Compound	Symmetry	System	Functional	Remark	Energy of substitution [eV]
hexagonal HfTa2AlC2	P6_3/mmc	N_C defect, 1 out of 16	DFT-PBEsol	doubtful: two programs disagree under PBEsol	-1.37